Computed values

Calculations on the band of the twist of CH2 bonded to C and Si (mixed with the rock of CH3 bonded to C; the higher in wavenumber of 2 such; one mode per cell) at the reacting site after the step O-H* + Si(nPr)(OMe)3 → O-Si(nPr)(OMe)2* + MeOH on a-SiO2 (4.1 OH/nm²) (cell area 1.5 nm²) with r²SCAN+rVV10 (remark: not checked against measurements; one small patch, and a learned potential made the glass; the product may have lower forms) yield an integrated IR absorption intensity per cell, polarised along the surface normal of 0.9 km/mol.
With PBEsol, we obtain for the band of the antisymmetric C-H stretch of CH3 bonded to Si (6 modes per cell) at the reacting site after the step Si-H* + SiMe3(NMe2) → Si-SiMe3* + HNMe2 on H–Si(100)(2×1) with one Si–H bond per dimer atom (cell area 1.2 nm²) (remark: not checked against measurements; the product may have lower forms; rough, from few k-points) an absolute IR intensity A per cell (E ∥ surface, both directions summed) of 13 km/mol.
Calculations on the band of the antisymmetric N-H stretch of NH2 bonded to Si (one mode per cell) at the reacting site before the step N-HfCl3* + NH3 → N-HfCl2(NH2)* + HCl (earlier: HfCl4 binds at N-H and loses Cl as HCl) on (0001) surface of β-Si3N4 bearing 6.0 NH2 and 6.0 NH per square nanometer (cell area 1.5 nm²) with r²SCAN+rVV10 (remark: not checked against measurements) yield an integrated IR absorption intensity per cell, polarised along the surface normal of 1.5 km/mol.